DFT results

crystal  theory  remark  result
film of Au(001) on baddeleyite-structured HfO2(001)  r2SCAN+rVV10  this method failed a lab check: a work of adhesion's change between two substrates  interfacial cleavage energy 0.820 J m-2; Wad (capped at 2γ_metal) 0.816 J m-2; equilibrium contact angle 114 deg
P-421c Pd4Se(110) on P-3m1 BaMg2As2(10-11)  r2SCAN+rVV10  this method failed a lab check: work of separation  work of separation (WoS) 2.02 J m-2
rhombohedral Fe2O3(0001) on top of cubic InP(111)B  r2SCAN+rVV10  -  work of separation (WoS) 1.67 J m-2; shortest distance across the interface 2.08 Å; interface dipole barrier -1.19 eV
Cmcm ScGe2(010) on P-3m1 CaMg2N2(10-11)  r2SCAN+rVV10  this method failed a lab check: work of separation  work of separation (WoS) 1.23 J m-2